{"formula": "Ba3Sc2Bi4", "sg": "C2/m", "case": "+0.75% biaxial strain in the (100) plane", "xc": "DFT-PBEsol", "remark": "doubtful: the gap is so narrow that the bands may be inverted", "me* [m_e]": 0.69}
{"formula": "ordered PbS0.4Se0.2Te0.4", "sg": "I4mm", "case": "+2.4% biaxial (110) strain at constant perpendicular cell length", "xc": "BLYP", "hole eff. mass (directional harmonic avg.) [m_e]": 0.391}
{"formula": "PtZnRh6", "sg": "Cmmm", "xc": "DFT-r2SCAN", "formation energy per atom [eV/atom]": -0.12}
{"formula": "Sn4Ni3", "sg": "C2/m", "case": "under uniaxial strain of -2.4% in the [100] direction", "xc": "DFT-r2SCAN", "longest center-to-vertex distance in the Sn coordination polyhedron [Å]": 2.916, "mean transverse normal strain [%]": 0.646}
{"formula": "MoMnS4Cl", "sg": "P4/nmm", "xc": "r²SCAN+rVV10", "formation energy per atom [eV/atom]": -0.64}
{"formula": "GaNi2Ru", "sg": "P4/mmm", "case": "with the lattice vectors of FeNi2Ga", "xc": "PBEsol+SOC", "remark": "doubtful", "magnetization M [μB/atom]": 0.12}
{"formula": "Zn3Hg3CdTe7", "sg": "R3m", "case": "(0001) in-plane biaxial strain of +1.2%", "xc": "SevenNet-l3i5 (machine-learned potential)", "average volume per atom [Å^3/atom]": 34.1}
{"formula": "NpAsTe", "sg": "P4/nmm", "case": "under uniaxial strain of +2% in the [001] direction", "xc": "BEEF-vdW", "average volume per atom [Å^3/atom]": 26.4}
{"formula": "Rb4KNaBi2", "sg": "P-6m2", "xc": "PET-OMAD-S (machine-learned potential)", "average volume per atom [Å^3/atom]": 45.0}
{"formula": "CsH5P2O8", "sg": "P-1", "case": "(100) in-plane biaxial strain of -1.5%", "xc": "DFT-HSE06", "computed band gap Eg [eV]": 7.68}
{"formula": "baddeleyite-type HfO2", "case": "(001) in-plane biaxial strain of -2.25%", "xc": "HSE06@PBE", "computed band gap Eg [eV]": 5.94, "experiment": "unstrained HfO2 (monoclinic, P21/c): band gap 6.0 eV (approximate)"}
{"formula": "Ag3CrS4", "sg": "P-43m", "xc": "PBEsol+DMFT", "largest screened d-shell local moment in the paramagnetic phase [Bohr magnetons]": 1.319, "max. instantaneous d moment [Bohr magnetons]": 2.220, "QP mass enhancement": 2.227}
{"formula": "GaCo2Fe", "sg": "Fm-3m", "case": "6 GPa", "xc": "DFT (LDA)", "electronic density of states near the Fermi level (within about 0.2 eV) [states/eV per atom]": 0.391, "Fermi velocity averaged over the Fermi surface [10⁵ m/s]": 4.661, "spin polarization around the Fermi energy [%]": 11.63, "largest on-site spin moment [Bohr magnetons]": 2.612}
{"formula": "ZnRu2W", "sg": "Fm-3m", "xc": "SCAN", "formation energy per atom [eV/atom]": -0.19}
{"formula": "Zn5OTe4", "sg": "I-4", "xc": "DFT-HSE06", "computed smallest direct gap [eV]": 1.512, "median photon energy of the optical transitions [eV]": 5.294}
{"formula": "RbAg2TlSe2", "sg": "P-3m1", "case": "P-3m1 order with 25% unlike pairs", "xc": "DFT-r2SCAN", "average volume per atom [Å^3/atom]": 27.9}
{"formula": "Cu7Pt5", "sg": "Cm", "xc": "vdW-DF3-opt2", "remark": "doubtful: it includes the strain energy of another functional's geometry", "formation energy per atom [eV/atom]": -0.09}
{"formula": "MgK2Cl2I2", "sg": "I4/mmm", "case": "1.5 GPa", "xc": "DFT-r2SCAN", "stiffness matrix element C33 [GPa]": 47.32, "stiffness matrix element C44 [GPa]": 8.07, "Poisson's ratio (Hill)": 0.294, "longitudinal acoustic velocity (polycrystalline average) [km/s]": 3.692, "vt (polycrystal) [km/s]": 1.994, "Debye temperature from elastic constants [K]": 213.3}
{"formula": "Cs2CeI6", "sg": "P-3m1", "xc": "DFT-PBEsol", "formation energy per atom [eV/atom]": -1.56}
{"formula": "ordered Sr2CaSn0.5Ge0.5S4", "sg": "C2/m", "xc": "DFT-PBEsol", "average volume per atom [Å^3/atom]": 24.5}
{"formula": "Rh5Ti", "sg": "Cmmm", "xc": "MACE-MPA-0 (machine-learned potential)", "isotropic shear modulus μ (Hill approximation) [GPa]": 122.2, "Young's modulus (Voigt–Reuss–Hill average) [GPa]": 314.9, "Poisson's ratio (Hill)": 0.288, "longitudinal acoustic velocity (polycrystalline average) [km/s]": 6.132, "vt (polycrystal) [km/s]": 3.345, "Debye temperature from elastic constants [K]": 458.2}
{"formula": "Ba3SrNb2O9", "sg": "P-3m1", "case": "+2.25% shear strain between [0001] and [11-20]", "xc": "DFT-PBEsol", "remark": "doubtful: the result may have an error that comes from the set-up or the analysis", "me* [m_e]": 0.78}
{"formula": "Nb2C3", "sg": "Cmcm", "xc": "DFT-r2SCAN", "average volume per atom [Å^3/atom]": 10.2}
{"formula": "ordered Ba0.75Sr0.25CuO2", "sg": "Cm", "case": "(010) in-plane biaxial strain of +3%", "xc": "DFT-r2SCAN", "a [Å]": 7.992, "length of lattice vector b [Å]": 7.898, "c-axis lattice parameter [Å]": 8.673, "ρ [g/cc]": 5.501, "mean nearest-neighbour (NN) spacing [Å]": 2.113, "min. Cu–1NN distance [Å]": 1.900}
{"formula": "AlLaSe2", "sg": "Cm", "case": "6 GPa", "xc": "r²SCAN0", "median photon energy of the optical transitions [eV]": 5.115}
{"formula": "Hf2SnSrO6", "sg": "R3", "xc": "DFT-HSE06", "formation energy per atom [eV/atom]": -3.04}
{"formula": "PtSn2S3Se3", "sg": "P3m1", "case": "(0001) in-plane biaxial strain of -1.6%", "xc": "r²SCAN+D3(BJ)", "average volume per atom [Å^3/atom]": 22.6}
{"formula": "Ca2Sr2Sb2Te", "sg": "I4/mmm", "xc": "DFT-HSE06", "computed smallest direct gap [eV]": 1.028, "hole eff. mass (directional harmonic avg.) [m_e]": 0.280}
{"formula": "SrHfSn2O6", "sg": "F-43m", "xc": "DFT-PBEsol", "remark": "doubtful", "me* [m_e]": 0.35}
{"formula": "La3Cu2O7", "sg": "I4/mmm", "case": "on the lattice of La3Pd2O7", "xc": "DFT-PBEsol", "computed band gap Eg [eV]": 0.00}
{"formula": "In6Co", "sg": "P4/mmm", "case": "under uniaxial strain of -2% in the [100] direction", "xc": "BEEF-vdW", "electronic density of states near the Fermi level (within about 0.2 eV) [states/eV per atom]": 0.656}
{"formula": "Si3Nb4N7", "sg": "R-3m", "case": "6 GPa", "xc": "DFT-PBEsol", "average volume per atom [Å^3/atom]": 9.5}